When the reaction O-H* + LaCp3 → O-La(C5H5)2* + CpH (LaCp3 = tris(cyclopentadienyl)lanthanum) on amorphous HfO₂ film surface with an areal OH density of 6.7/nm² (surface cell area 1.19 nm², p = 10 Pa) is calculated with transition-state theory on HSE06-D3(BJ)//r²SCAN+rVV10 (remark: r2SCAN+rVV10 missed its lab check on sticking probabilities; one patch of a glass that a learned potential made), the log10 of the net rate per site in s⁻¹, ignoring competing reactions (150 °C) is 4.1, the log10 of the net rate per site in s⁻¹, ignoring competing reactions (250 °C) is 4.1, the log10 of the net rate per site in s⁻¹, ignoring competing reactions (350 °C) is 4.1 and the log10 of the net rate per site in s⁻¹, ignoring competing reactions (450 °C) is 4.0.
We ran optB88-vdW//r²SCAN+rVV10 on the reaction RuO4 → RuO3* + O* at a full inhibitor layer of diethyl sulfide (bound by Et2S → C2H5S* + C2H5*; 2.2 per nm²), less one molecule per cell, on clean TiN(100) surface (1.78 nm² supercell) (remark: not checked against measurements; other bonds change too) and found that its reaction energy (from the separated reactants to the adsorbed products) is -7.07 eV.
We ran transition-state theory on HSE06-D3(BJ)//r²SCAN+rVV10 on the reaction O-H* + AlH3(NMe3) → O-AlH2(NMe3)* + H2 (AlH3(NMe3) = trihydrido(trimethylamine)aluminium) at a full inhibitor layer of (dimethylamino)trimethylsilane (bound by SiMe3(NMe2) + H* → SiC3H9* + C2H7N; 0.7 per nm²) on methylated amorphous SiO2 (a model of SiOCH), with 2.8 Si-CH3 and 1.4 OH per nm² (1.45 nm² cell, gas at 10 Pa) (remark: not checked against measurements; one patch of a glass that a learned potential made; the slab may have a lower form; with estimated vibrations) and found that its log10 of the net rate per site in s⁻¹, ignoring competing reactions (150 °C) is -11.5, its log10 of the net rate per site in s⁻¹, ignoring competing reactions (250 °C) is -9.4 and its log10 of the net rate per site in s⁻¹, ignoring competing reactions (350 °C) is -8.0.
We ran transition-state theory on rev-vdW-DF2//r²SCAN+rVV10 on the reaction MoOCl4 → MoOCl3* + Cl* at a full inhibitor layer of butanethiol (bound by BuSH → C4H9S* + ½ H2; 6.1 per nm²) on bare W(110) (1.48 nm² cell, gas at 10 Pa) (remark: not checked against measurements; each molecule is taken to wait as the bound ion; from a constrained structure, not a true saddle; the adsorbed precursor is ionized, so this holds only at about one per cell; the inhibitors move aside, over an unknown barrier; the top may be a constrained point on the way into the layer; with estimated vibrations) and found that its Arrhenius activation energy of the reaction from the adsorbed state (400 °C) is 2.80 eV, its log10 of the rate constant of the reaction from the adsorbed state in s⁻¹ (400 °C) is -8.8 and its log10 of the forward rate per site in s⁻¹, ignoring the reverse reaction (400 °C) is -10.8.
We ran r²SCAN+rVV10 on the reaction C6H9* + H2 → BuCCH + H* at a full inhibitor layer of 1-hexyne (bound by BuCCH → C6H9* + ½ H2; 6.1 per nm²) on clean Cu(111) surface (1.48 nm² supercell) (remark: this method missed its lab check on layers' densities and losses; a higher saddle may lie on the way; a lower path may exist) and found that its transition-state energy (relative to the separated reactants) is 1.29 eV and its largest barrier from a minimum on the path itself is 1.09 eV.
When TaCl5 adsorbed on a full inhibitor layer of butanethiol (bound by BuSH → C4H9S* + ½ H2; 5.7 per nm²) on bare Ru(0001) (1.57 nm² cell) is calculated with optB88-vdW//r²SCAN+rVV10 (remark: not checked against measurements), the molecular adsorption energy (negative if bound) is -0.80 eV.